DFT results

At the HISS level, a ScTi2Ga4(101) slab (I4/mmm) (slab thickness = 16.6 Å) (remark: doubtful: it includes the strain energy of another functional's geometry) shows an E_surf of 1.6 J m-2.